r2SCAN+D4 gives GeH2Br2 (C2/c) a net magnetic moment μ of 0.00 μ_B/atom.

HSE06 gives Ca2GeSiN4 (Cm) a net magnetic moment μ of 0.00 μ_B/atom.

r2SCAN+U predicts that orthorhombic LuMoI2Cl4 (Pmma) has a net magnetic moment μ of 0.00 μ_B/atom.

PBE predicts that monoclinic Rh3Sb4 (C2/m) has a net magnetic moment μ of 0.00 μ_B/atom.

r2SCAN+rVV10 gives full-Heusler Ni2MnSn a net magnetic moment μ of 1.10 μ_B/atom. When it is measured, the saturation moment per atom is 1.05 μB (L2_1 Heusler).

r2SCAN+rVV10 predicts that cubic Ba3SbI3 (Pm-3m) has a net magnetic moment μ of 0.00 μ_B/atom.

r2SCAN gives orthorhombic KMnFeS3 (C2221) a net magnetic moment μ of 1.67 μ_B/atom.

r2SCAN gives Sr3Mg3W2O12 (Ia-3d) a net magnetic moment μ of 0.00 μ_B/atom.

r2SCAN predicts that tetragonal ScMn2Si2 (I4/mmm) has a net magnetic moment μ of 0.00 μ_B/atom.

PBE predicts that hexagonal Re7B3 (P63mc) has a net magnetic moment μ of 0.00 μ_B/atom.

r2SCAN gives tetragonal Sc2Fe (I4/mmm) (remark: the magnetic order is undecided) a net magnetic moment μ of 0.00 μ_B/atom.

r2SCAN+rVV10 predicts that trigonal InSn2GeTe (P-3m1) has a net magnetic moment μ of 0.00 μ_B/atom.

r2SCAN+U gives tetragonal cobalt tetrafluoride (CoF4) (I41md) (remark: the magnetic order is undecided) a net magnetic moment μ of 0.20 μ_B/atom.

r2SCAN predicts that tetragonal RbMn2AsPo (P4/nmm) has a net magnetic moment μ of 0.00 μ_B/atom.

r2SCAN+rVV10 predicts that cubic CsKCd2Cl6 (Fm-3m) has a net magnetic moment μ of 0.00 μ_B/atom.

r2SCAN predicts that rhombohedral KTlFe2O4 (R-3) has a net magnetic moment μ of 0.00 μ_B/atom.

r2SCAN predicts that orthorhombic Tm5Al2Si (Cmcm) (remark: 4f moments left out) has a net magnetic moment μ of 0.00 μ_B/atom.

r2SCAN+rVV10 gives monoclinic AcSeBr (P21/c) a net magnetic moment μ of 0.00 μ_B/atom.

r2SCAN predicts that Li5Pt3 (R-3m) has a net magnetic moment μ of 0.00 μ_B/atom.

r2SCAN+rVV10 predicts that orthorhombic MnCuP (Fddd) has a net magnetic moment μ of 0.00 μ_B/atom.

r2SCAN+rVV10 gives rhombohedral Ca5In2Te3Cl10 (R-3m) a net magnetic moment μ of 0.00 μ_B/atom.

PBEsol predicts that orthorhombic ScRe3OsSi2 (Amm2) has a net magnetic moment μ of 0.00 μ_B/atom.

r2SCAN predicts that SrB2O3F2 (P21/c) has a net magnetic moment μ of 0.00 μ_B/atom.

r2SCAN predicts that rhombohedral lead zirconium oxide (PbZrO3) (R3c) has a net magnetic moment μ of 0.00 μ_B/atom.